Calculated properties

| formula | symmetry | system | theory | a-axis length [Å] | cell length b [Å] | c-axis lattice parameter [Å] | mean dopant–neighbour distance over the 2 closest atoms [Å] | relative change in volume per atom [%] |
|---|---|---|---|---|---|---|---|---|
| orthorhombic SiS2 | Ibam | Ge substituting for S, 1 in 24 | r2SCAN+D3(BJ) | 5.144 | 10.22 | 5.541 | 2.449 | -0.021 |